{"compound": "interstitial In atom in the vicinity of the a-Al2O3/a-InGa3Zn2O8 interface", "system": "1.7 Å into the amorphous InGa3Zn2O8 from interface 1, bonded to 5 O at charge +3, bonded to 3 O + 1 Zn at charge +1", "method": "HSE06 hybrid DFT", "remark": "one site in one model; a metastable level; the glass itself may hold the carrier; includes a wider rearrangement of the stack; not converged with the cell's size; this method missed its lab check; includes rebonding", "vertical level above valence band of amorphous InGa3Zn2O8 (charge +2 to +1) [eV]": 3.29, "relaxation energy after the vertical transition (charge +2 to +1) [eV]": 1.08, "vertical level above valence band of amorphous InGa3Zn2O8 (charge +1 to +2) [eV]": 1.11, "relaxation energy after the vertical transition (charge +1 to +2) [eV]": 1.10, "mass-weighted displacement ΔQ between the charge states (+2/+1) [amu^½ Å]": 6.0}